DFT results

## a-InGaZnO4 (cooled at 270 K/ps) with interstitial F, site of a twofold-coordinated fluoride anion at charge -1, F–Ga and F–In distances of 2.02 and 2.32 Å respectively, Fermi energy at the conduction band edge, with respect to ½F2
HISS results
remark: a learned potential made the glass; not checked against measurements; one site in one model
E^f (q = -1): -3.48 eV